Calculated properties

Formula & Symmetry & Theory & Remark & Result \\
\hline
Y$_3$Pd$_2$Ga$_9$ & #71 & r2SCAN meta-GGA & - & reflectance at 450 nm 58 %; reflectance at 550 nm 61 %; reflectance at 633 nm 63 %; reflectance at 650 nm 63 % \\
GdTmH$_2$Cl$_4$ & #187 & r²SCAN+rVV10 & 4f levels left out & energy above the ground-state hull 6 meV per atom; volumetric mass density 5.06 g cm⁻³; net magnetic moment excluding Tm 4f moments 0.00 μB per formula unit \\